the reaction cyclo[C(CHCH2)CH(O)CHCHCHCH]* + O* → cyclo[C(CHCH)CH(O)CHCHCHCH]* + OH* on Ru(10-15) was studied in optB88-vdW//rev-vdW-DF2 (remark: not checked against measurements), where its reaction energy relative to isolated adsorbed species, without coadsorbate interactions equals 0.54 eV.
The recoil ejection of SiF from the surface of Cl-terminated Si(100)-(2×1) (initially one Cl per dimer atom) with 6.8 Cl atoms per nm² replaced by F (SiF with 3 Si-Si bonds to the surface given 8.553 eV of translational energy straight out along the normal, its Si starting 1.51 Å under the highest atom, single run in a 1.18 nm² cell at 0 K) was studied in r²SCAN molecular dynamics, where its SiF restoring force (t = 101.88 fs) equals 0.58 eV/Å and its SiF restoring force (t = 124.66 fs) equals 0.40 eV/Å.
Within RPBE + defect scattering theory, Si incorporated on the Al sublattice (SiAl) in Ru2Al3 (I4/mmm) (Wyckoff position 2a of Al) (remark: not checked against measurements) is found to have a Tr(Δρ_0)/(3c) (c → 0) of 1.98 μΩ cm per at.%.
Within DFT-r2SCAN, an In atom (bonded to 6 O at 2.10 to 2.38 Å) in amorphous indium-gallium oxide (2:1 In:Ga) (quenched structure 2, no defects) (remark: such values missed their lab check, which had only other elements; a learned potential made the glass) is found to have a nuclear quadrupole interaction constant C_Q(¹¹⁵In) of -227 MHz and an EFG asymmetry parameter η of 0.10.
gaseous NbO⁺ (cation of: niobium monoxide) was studied in ωB97M-V//ωB97X-D3(BJ), where its spin multiplicity of the ground state equals 3.
Within DFT-r2SCAN, a Si antisite on the Ir site (SiIr) in IrSi (Pnma) (remark: the perfect crystal would probably distort at 0 K; the crystal distorts easily, so it may depend on the cell) is found to have a defect relaxation volume (96-site supercell) of 3.5 Å³ and a net atomic charge of antisite Si from Bader analysis of 0.63 e.
the gas-phase dissociation SiMe2(OSiMe3)2 → (CH3)3SiOSi(CH3)OSi(CH3)3 + CH3 (parent molecule: octamethyltrisiloxane) was studied in PBE0-D3(BJ)//ωB97X-D3(BJ) (remark: not checked against measurements), where its BDE at 0 K equals 3.92 eV.
The reaction C6H9* + H* → BuCCH at a full inhibitor layer of 1-hexyne (bound by BuCCH + OH* → C6H9* + H2O; 5.0 per nm²) on non-crystalline HfO2 with 6.7 surface OH groups per square nanometer (lateral cell area: 1.19 nm²) was studied in transition-state theory on r²SCAN+rVV10 (remark: this method missed its lab check on layers' densities and losses; one patch of a glass that a learned potential made; the reference surface relaxed to a lower form), where its Arrhenius activation energy E_a,f of the forward step, T = 250 °C equals 0.62 eV, its base-10 logarithm of the forward frequency factor in s⁻¹ at 250 °C equals 13.6, its log10 of the forward rate constant in s⁻¹ at 250 °C equals 7.6 and its log10 of the backward rate constant (s⁻¹) at 250 °C equals 6.6.
Within r²SCAN+rVV10, the band of the N-C stretch of CH3 bonded to N (mixed with the C-C stretch of CH3 bonded to C; the 2nd highest in wavenumber of 3 such; one mode per cell) at the reacting site after the step N-H* + Hf(NEtMe)4 → N-Hf(NEtMe)3* + HNEtMe on AlN(10-10), with one NH2 on each top Al and one H on each top N (0.9 nm² cell) (remark: not checked against measurements; noisy force constants; the product may have lower forms) is found to have an IR intensity per cell from the dynamic dipole normal to the surface of 4.1 km/mol.
a short-circuited Ru(0001)/Hf0.5Zr0.5O2(111)/Ru(0001) capacitor with a polar Pca2_1 film (6 cation planes thick, ordered alloy, hcp Ru strained to fit the film, abrupt single-domain model, polarization counted from cubic fluorite, with Al in place of all the outermost cations and 1/2 O removed for each outermost cation at its top interface, polarized away from the top interface, planes counted from the interface that the polarization points away from) was studied in r²SCAN+rVV10 (remark: not checked against measurements), where its polar cation–anion off-centring along the film normal in cation layer 2 equals 0.18 Å, its polar cation–anion off-centring along the film normal in cation layer 3 equals 0.18 Å, its polar cation–anion off-centring along the film normal in cation layer 4 equals 0.18 Å, its polar cation–anion off-centring along the film normal in cation layer 5 equals 0.17 Å and its polar cation–anion off-centring along the film normal in cation layer 6 equals 0.22 Å.
An O atom (bonded to H and C) of intact adsorbed HCOOH on pristine p(2×2)-reconstructed Ge(100) with buckled dimers (adsorbate coverage of 0.78 per nm²) was studied in HSE06 ΔSCF on r²SCAN+rVV10 geometries (remark: not checked against measurements; less sure, as electrons probably drifted into a level that the hole pulls down), where its O 1s core-electron binding energy shift (ΔCEBE) relative to the O with bonded neighbours H and C in HCOOH vapour equals -1.77 eV.
H2 adsorbed on a full inhibitor layer of (diethylamino)trimethylsilane (bound by SiMe3(NEt2) + H* → SiC3H9* + C4H11N; 2.7 per nm²) on amorphous Al2O3 with 7.2 OH per nm² (1.11 nm² cell) was studied in optB88-vdW//r²SCAN+rVV10 (remark: r2SCAN+rVV10 missed its lab check on layers' densities and losses; one patch of a glass that a learned potential made; the slab has a lower form), where its adsorption energy of the intact molecule, negative when bound equals -0.08 eV.
Within r²SCAN+rVV10, the reaction O-HfCl3* + MeNH2 → O-HfCl2(NHMe)* + HCl (co-reactant's ligand exchange; following O-H* + HfCl4 → O-HfCl3* + HCl; the grafted Hf is bonded to one O and one OH of the surface) on α-cristobalite SiO2(101) with 4.9 single silanols per nm² (1.63 nm² cell) (remark: not checked against measurements) is found to have an adsorption energy before reaction (negative if bound) of -1.36 eV, an E_rxn (separated products vs. separated reactants) of 0.90 eV, an overall reaction energy at the best site found, separated reactants to separated products of 0.77 eV, a reaction energy from separated reactants to adsorbed products, before desorption of 0.57 eV and a desorption energy of the gaseous product of 0.32 eV.
Within HSE06 on r²SCAN geometries, an O atom (bonded to 3 In and 1 Zn; 2.84 Å from the defect) at an O vacancy holding two H (charge +2; as one H on metal and a hydroxyl; the missing O was bonded to 1 In and 2 Zn; nearest metals Zn at 1.9 Å, In at 2.2 Å, Zn at 2.4 Å, In at 3.1 Å and Zn at 3.6 Å) in amorphous indium gallium zinc oxide with an atomic ratio of In:Ga:Zn = 2:1:3 (remark: such values missed their lab check; a learned potential made the glass) is found to have a ¹⁷O C_Q of 2.23 MHz.
Al(CH3)F2 adsorbed on the Al-terminated RuAl(100) surface was studied in r²SCAN+rVV10//rev-vdW-DF2 (remark: the same calculation in rev-vdW-DF2 missed its lab check on binding energies), where its ΔG_ads (harmonic approximation, 200 °C, 10 Pa) equals -1.35 eV, its ΔG_ads (harmonic approximation, 300 °C, 10 Pa) equals -1.07 eV and its ΔG_ads (harmonic approximation, 400 °C, 10 Pa) equals -0.79 eV.
N on O's site with added F near the interface of amorphous Al2O3 on amorphous InGaZnO4 (2.5 Å into the amorphous InGaZnO4 from interface 1) was studied in HISS (remark: one site in one model; includes a wider rearrangement of the stack; the same calculation in HSE06 missed its lab check), where its (+2/+1) charge transition level above the a-InGaZnO4 VBM equals 1.71 eV.
the gas-phase dissociative electron attachment e⁻ + Zn(OH)(Me-amd) → Zn(Me-amd) + OH⁻ (Me-amd: N,N'-dimethylacetamidinato) was studied in ωB97M-V//ωB97X-D3(BJ) (remark: not checked against measurements), where its thermochemical threshold E_th(0 K) equals 2.55 eV.
the reaction HN(CH3)2* → N(CH3)2* + H* on Mo(110) was studied in harmonic transition-state theory on rev-vdW-DF2 (remark: this method missed its lab check on barriers), where its log10(k_1/s⁻¹), forward step, T = 200 °C equals 6.0, its log10(k_1/s⁻¹), forward step, T = 300 °C equals 7.2, its log10(k_1/s⁻¹), forward step, T = 400 °C equals 8.0, its base-10 logarithm of the per-site reverse rate constant in s⁻¹ at 300 °C and unit coverages equals -0.5 and its log10 of the reaction probability per incident gas molecule at 300 °C equals 0.0.
An O atom (bonded to 1 In, 1 Ga and 1 Zn; to 2 In, 1 Ga and 1 Zn without the defect; 2.86 Å from the defect) at interstitial H (charge -1; as H on metal; nearest metals In at 1.9 Å, In at 2.0 Å, Zn at 3.3 Å, Zn at 3.3 Å and Ga at 3.3 Å) in non-crystalline InGaZnO4 was studied in DFT-r2SCAN (remark: such values missed their lab check; a learned potential made the glass; usually not the lowest form at this charge), where its ¹⁷O C_Q equals 4.87 MHz and its EFG asymmetry parameter η equals 0.37.
Within CCSD(T)//ωB97X-D3(BJ), the gas-phase dissociative ionization e⁻ + AlHEt → AlH + C2H5⁺ + 2 e⁻ (remark: not checked against measurements) is found to have a thermochemical threshold E_th(0 K) of 9.77 eV.
Interstitial C (C_i) in beta-Si3N4 (P63/m) (overall spin moment 1 μB when the defect charge is -1, 0 μB when it is -2, metastable arrangement when it is -1) was studied in DFT-r2SCAN (remark: such values missed their lab check), where its emission linewidth at 0 K for electron capture by the -1 charge state equals 0.42 eV and its full width at half maximum of the emission band at 0 K for hole capture at charge -2 equals 0.57 eV.
Within DFT-r2SCAN, one H atom captured in an O vacancy in a-InGaZnO_x (In:Ga:Zn = 1:4:1) (defect charge +1, Ga–H bond of 1.55 Å, H to nearest O 2.46 Å) (remark: a learned potential made the glass; this method's wavenumbers just missed their lab check) is found to have a highest harmonic vibrational frequency of H of 1984 cm^-1 and a net Bader charge of H of -0.39 e.
Within harmonic transition-state theory on optB88-vdW//rev-vdW-DF2, SiHI2(ads) → SiHI(ads) + I(ads) on hexagonal MoSi2(10-11) (Si termination) (remark: the same calculation in rev-vdW-DF2 missed its lab check on barriers; the surface itself rearranges) is found to have a base-10 logarithm of the per-site reverse rate constant in s⁻¹ at 300 °C and unit coverages of 5.7.
Within DFT-r2SCAN, one additional Cl atom incorporated in an amorphous MoN matrix (in one cell, at the highest saddle of the easiest endless path, with nearby atoms Mo 2.24, Mo 2.32, Mo 2.41, Mo 2.43, N 2.44, N 2.47, N 2.56 Å away) (remark: a learned potential made the glass) is found to have a q_Bader(Cl) of -0.60 e, an estimated chlorine partial volume v_Cl of 9.9 Å³ and a largest displacement of any host atom (here N) of 0.58 Å.
Within HSE06 (partly with r²SCAN force constants) + T-matrix and Boltzmann transport, Au incorporated on the Si sublattice (AuSi) in 4H-SiC (P63mc) (4H structure, defect on Si_h with net charge -1 and 2 unpaired electrons, carrier scattering not included, 1e20 defects per cm³) (remark: the same calculation in r2SCAN missed its lab check on dopants that give free carriers; the defect's scattering is probably a little low; leaves out scattering by the defect's spin or reorientation; from a small supercell, whose images affect the defect strongly; the force constants are rough) is found to have an avg. phonon-defect relaxation rate 1/τ_def (f = 2 THz) of 28 ns⁻¹, an avg. phonon-defect relaxation rate 1/τ_def (f = 3 THz) of 470 ns⁻¹, an avg. phonon-defect relaxation rate 1/τ_def (f = 4 THz) of 74 ns⁻¹, an avg. phonon-defect relaxation rate 1/τ_def (f = 6 THz) of 170 ns⁻¹, an avg. phonon-defect relaxation rate 1/τ_def (f = 8 THz) of 150 ns⁻¹ and an avg. phonon-defect relaxation rate 1/τ_def (f = 12 THz) of 120 ns⁻¹.
Within RPBE + dilute-defect thermodynamics with r²SCAN vibrations, Al vacancy in PtAl (P213) (remark: the same calculation in r2SCAN missed its lab check on diffusion in compounds) is found to have a log10 of the equilibrium defect concentration per lattice site at 400 °C in the stoichiometric crystal of -10.7, a log10 of the equilibrium defect concentration per lattice site at 400 °C with 0.2 at.% excess Al of -16.4 and a log10 of the equilibrium defect concentration per lattice site at 400 °C with 0.2 at.% excess Pt of -7.0.
the elementary step Al(C2H5)Cl2* → AlCl2* + C2H5* on CoAl(110) with mixed Al/Co termination was studied in r²SCAN+rVV10//rev-vdW-DF2 (remark: this method puts whole depositions too far uphill; the slab's lower magnetic state isn't used), where its reaction energy relative to isolated adsorbed species, without coadsorbate interactions equals -0.55 eV.
the aqueous reaction H13FSi9 (SMILES F[Si]12[SiH2][SiH]3[SiH2][SiH]([SiH2][SiH]1[SiH2]3)[SiH2]2) + H2O → H15FOSi9 (SMILES O[Si]1(F)[SiH2][SiH]2[SiH2][SiH2][SiH2][SiH]([SiH2]2)[SiH2]1) (undissociated molecules at 1 mol/L in pure water, no explicit solvent) was studied in r²SCAN-D4/SMD//B3LYP-D4 (remark: checked against only a few measurements), where its ΔG at 25 °C equals -71.5 kJ/mol.
wurtzite-type GaN with boron substituted on 8.33% of the cation sites ((0001) film, +2% epitaxial strain, one Ga44B4N48 SQS supercell, single-domain state) was studied in DFT-PBEsol (remark: the same calculation in r2SCAN+rVV10 missed its lab check), where its piezoelectric charge constant d33,f of a clamped film, perpendicular to the film plane equals 2.53 pm/V.
Si3Ge (P-4m2) with As on 2.08% of the Si sites (7.5×10²⁰ cm⁻³) (ordered alloy, periodic array of neutral dopants, site beside 2 Si and 2 Ge, at the undoped r2SCAN lattice, site symmetry mm2, no spin-orbit coupling) was studied in DFT-r2SCAN (remark: the same calculation in HSE06 missed its lab check; another form is close in energy, and other methods may prefer it), where its electron optical mass (pristine host, rigid-band model, same carrier concentration) equals 0.444 m_0 and its unscreened plasma energy of the undoped host in the rigid-band approximation at the same electron concentration equals 1.53 eV.
gas-phase IrOCl4 fragmenting into IrCl4 and atomic oxygen was studied in CCSD(T)//ωB97X-D3(BJ) (remark: not checked against measurements; some of this molecule's thresholds have a large triples correction), where its BDE at 0 K equals 3.12 eV.
An In atom (bonded to 5 O and 1 H; to 5 O without the defect; 2.16 Å from the defect) at an O vacancy holding one H (charge +1; as H on metal; the missing O was bonded to 3 In; nearest metals In at 2.0 Å, In at 2.5 Å, Zn at 2.8 Å, In at 2.9 Å and In at 3.3 Å) in amorphous indium gallium zinc oxide with an atomic ratio of In:Ga:Zn = 4:2:3 was studied in DFT-r2SCAN (remark: not checked against measurements; a learned potential made the glass; without the cell's charged background, about 0.2 eV higher per unit of positive charge; with the core hole its sign may differ), where its In 1s XPS binding energy shift (initial-state approximation) referenced to the mean of all In sites in the defect-free film equals 0.81 eV and its initial-state chemical shift of the In 1s XPS binding energy from the same atom's defect-free value equals 0.41 eV.